First-principles data

Ca₂Pd₄Ge₃Si [P-4m2]
functional: DFT-r2SCAN
ω_p: 5.33 eV
rms band velocity at the Fermi level: 6.88 ×10⁵ m/s
product of electrical resistivity ρ and carrier mean free path λ: 12.2 ×10⁻¹⁶ Ω m²
smallest principal plasma frequency: 3.63 eV
maximum plasma frequency: 6.00 eV
ρλ along the most favorable axis: 9.34 ×10⁻¹⁶ Ω m²

C22H4F10N4O2 [P-1]
functional: r2SCAN+rVV10
n(C 2p) per atom summed over filled states: 2.3
DOS-weighted average of E − E_VBM over occupied C 2p states: -5.70 eV
n(H 1s) per atom summed over filled states: 0.7
DOS-weighted average of E − E_VBM over occupied H 1s states: -5.77 eV
n(O 2p) per atom summed over filled states: 4.1
DOS-weighted average of E − E_VBM over occupied O 2p states: -6.23 eV

Rb₅H₃Cl₂ [C2/m]
functional: r2SCAN+rVV10
ΔE_f: -1.06 eV/atom

RhSiTe₃ [R-3]
functional: DFT-HSE06
calculated band gap: 0.83 eV